Calculated properties

compound; symmetry; system; theory; remark; negative pressure −P at an average linear strain of 9% [GPa]
TiSi2; Fddd; C54 structure, axes b < a < c, in hydrostatic tension; r²SCAN; past the first instability in r2SCAN; 20.8